With DFT (r2SCAN), we obtain for NaClO$_2$F$_2$ [Cmcm] an energy of formation of -1.13 eV/atom.

With DFT (r2SCAN), we obtain for Al$_3$Ga$_4$Ba [P4/mmm] an energy of formation of -0.25 eV/atom.

Calculations on AuAgCa$_2$ [P2$_1$/m] with DFT (r2SCAN) yield an energy of formation of -0.59 eV/atom.

With r2SCAN+rVV10, we obtain for SbClF8 [P-1] an energy of formation of -1.81 eV/atom.

With DFT (r2SCAN), we obtain for Re$_3$As$_7$ [Im-3m] an energy of formation of -0.08 eV/atom. In experiments on it, the formation enthalpy is -95.395 kJ/mol (single crystal, 298.15 K).

Calculations on RhMg$_{11}$Ca [C2/m] with DFT (r2SCAN) yield an energy of formation of -0.12 eV/atom.

Calculations on CaSiF6 [R-3] with DFT (r2SCAN) yield an energy of formation of -3.77 eV/atom. When CaSiF6 (tetragonal) is measured, the formation enthalpy is -2824 kJ/mol (298.15 K).

Calculations on Rh$_2$Ni$_6$Cr [C2/m] with DFT (r2SCAN) yield an energy of formation of 0.01 eV/atom.